[r²SCAN] MgLa2FeSe6 in R-3: electronic DOS in a window of about ±0.2 eV centered on the Fermi energy = 0.291 states/eV per atom, spin polarization near the Fermi level = 51.95 %, highest spin moment of any atom = 3.577 Bohr magnetons
[mBEEF] Ta2W3Ge in R-3m: electronic DOS in a window of about ±0.2 eV centered on the Fermi energy = 0.292 states/eV per atom
[HSE] MoPt in P-6m2, on the lattice of MoRu: electronic DOS in a window of about ±0.2 eV centered on the Fermi energy = 0.577 states/eV per atom, average electron speed at the Fermi level = 7.060 10⁵ m/s
[HSE] β-ZrSi in Cmcm, biaxial ε∥ = +1%, (010) plane: electronic DOS in a window of about ±0.2 eV centered on the Fermi energy = 0.216 states/eV per atom, energy relative to the unstrained structure = 3.845 meV/atom, direction-averaged in-plane stress σip (positive for tension) = 3.431 GPa
[r²SCAN] Heusler NbRu2Al, +1.5% [111] uniaxial strain: electronic DOS in a window of about ±0.2 eV centered on the Fermi energy = 0.044 states/eV per atom, energy relative to the unstrained structure = 3.259 meV/atom, uniaxial stress (tension positive) = 4.702 GPa
[DFT-LDA] Sc3Mn2Zn in P4/mmm: electronic DOS in a window of about ±0.2 eV centered on the Fermi energy = 1.168 states/eV per atom, spin polarization near the Fermi level = -58.13 %, highest spin moment of any atom = 1.719 Bohr magnetons
[HSE] MgLaNi2As2 in P-3m1: electronic DOS in a window of about ±0.2 eV centered on the Fermi energy = 0.349 states/eV per atom
[HSE] Sc4Sb3Se in Pm-3m, at the lattice parameters of Sc4As3Se: electronic DOS in a window of about ±0.2 eV centered on the Fermi energy = 0.221 states/eV per atom